Simulation summary

Task: estimate the r2SCAN result for CrN (P-6m2) (no spin).
Answer: ΔHf -0.49 eV per atom
Measurements on CrN (Fm-3m) find a formation enthalpy of -123.1 kJ/mol, or -0.6379 eV/atom (298 K).

Task: estimate the Boltzmann equation in the hybrid HSE06 result for calcite-type GaBO3 (R-3c) (temperature: 300).
Answer: average lattice thermal conductivity at 300 K from the Boltzmann transport equation (HSE06) 15.64 W/(m K), lowest directional lattice thermal conductivity at 300 K from the Boltzmann transport equation with HSE06 15.52 W/(m K), anisotropy factor κ_lat(max)/κ_lat(min) at T = 300 K from the BTE with the HSE06 hybrid functional 1.02, mean relative phonon linewidth at 300 K (BTE, HSE06) 1.16 % and off-diagonal share of the lattice thermal conductivity at 300 K in an HSE06 BTE calculation 2.57 %

Task: estimate the r2SCAN+rVV10 result for O₂SbTl (C2/c, No. 15).
Answer: magnetization M 0.00 μ_B/atom

Task: estimate the r2SCAN+rVV10 result for the (121) surface of Rb2TlP7 (P1).
Answer: surface formation energy 0.26 J m⁻²

Task: estimate the r2SCAN+rVV10 result for ZrTeSe2 (Pm).
Answer: cell volume per atom 26.0 Å3/atom

Q: What does r2SCAN give for CsKLiBiO3 (P21/m)?
A: The ρ is 4.86 g cm⁻³, the formation energy with respect to competing phases is 20 meV atom⁻¹ and the E_coh is 3.57 eV per atom.

Q: What does r2SCAN give for B₈V₃ (Fmmm, No. 69)?
A: The bulk modulus K is 260 GPa.

Q: What does Boltzmann equation in r2SCAN give for Hf₂La₂O₇ pyrochlore?
A: The coherence fraction κC/(κP + κC) at 300 K from r2SCAN BTE calculations is 21.06 %, the ratio of maximum to minimum directional lattice thermal conductivity at 300 K from the Boltzmann transport equation with the r2SCAN functional is 1.00, the lowest directional κL at 300 K (r2SCAN) is 2.80 W/(m K), the r2SCAN BTE mode-averaged phonon linewidth normalized by frequency at 300 K is 4.14 % and the κl,avg (300 K, phonon BTE, r2SCAN) is 2.75 W/(m K).